DFT results

[DFT (r2SCAN)] FeMo8 (space group I4/mmm, no. 139): mean Bader charge on molybdenum atoms = 0.01 e, mean Bader charge on iron atoms = -0.07 e
[r²SCAN+rVV10 shifted to the HSE06 gap] TiInAg3S4 (space group P-43m, no. 215): n(0) = 2.59, electronic part of the relative permittivity (εel) = 6.69, real part of the complex refractive index at 589 nm = 2.88, direct absorption onset at α = 1 μm⁻¹ = 2.81 eV, computed absorption onset energy minus bandgap = 0.39 eV, direct absorption onset at α = 10 μm⁻¹ = 3.00 eV
[DFT (r2SCAN)] Ca2AlSi3 (space group Imm2): volume-specific absorption cross-section σ_abs/V of a small sphere in H₂O (400–700 nm) = 17 μm²/μm³, volume-specific absorption cross-section σ_abs/V of a small sphere in H₂O (700–1350 nm) = 7.6 μm²/μm³
[DFT (r2SCAN)] RhCo5Ti6 (space group Immm, no. 71): V/N = 14 Å³/atom
[DFT (r2SCAN)] Ac2O2Te (space group I4/mmm, no. 139): number of 5s electrons per tellurium atom in filled states = 1.6, occupied Te 5s band center relative to the valence band maximum = -9.66 eV, number of 5p electrons per tellurium atom in filled states = 4.5, occupied Te 5p band center relative to the valence band maximum = -1.19 eV
[DFT (r2SCAN)] CuPd9Fe2 (space group P4/mmm, no. 123): mean Bader charge on iron atoms = 0.86 e, mean Bader charge on palladium atoms = -0.22 e, mean Bader charge on copper atoms = 0.28 e
[r²SCAN+rVV10] GaY5Te5 (space group C2/m, no. 12): principal component of the electric field gradient at the gallium site = 1.46 ×10²¹ V/m², asymmetry parameter η of the Ga EFG tensor = 0.84, absolute value of the nuclear quadrupole coupling constant of gallium = 6.04 MHz, highest NQR transition frequency for Ga = 3.36 MHz
[DFT (r2SCAN)] MgPd2Au8 (space group Immm): CIE L* = 79, a* coordinate in CIELAB color space = 1, b* (CIELAB color) = 4, C*ab = 4
[DFT (r2SCAN)] CuPd6V (space group P4/mmm, no. 123): intraband plasma frequency = 3.81 eV, vF,rms = 2.92 ×10⁵ m/s, ρ·λ = 11.3 ×10⁻¹⁶ Ω m², minimum plasma energy ħω_p = 2.57 eV, maximum plasma energy ħω_p = 4.30 eV, best-axis ρλ = 9.28 ×10⁻¹⁶ Ω m²
[r²SCAN+rVV10] In9SnTe6 (space group I4/m): interband contribution to ε2 at 3 eV = 21, interband contribution to ε2 at 5 eV = 5.3
[r²SCAN+rVV10] Bi3SeCl7 (space group P3m1): energy offset between the first and second valence bands = 0.13 eV
[DFT (r2SCAN)] Mg2PtIn8 (space group P4/mmm): PDOS(EF) of platinum 5d orbitals per eV per atom of Pt = 0.20, PDOS(EF) of indium 5s orbitals per eV per atom of In = 0.12, PDOS(EF) of indium 5p orbitals per eV per atom of In = 0.30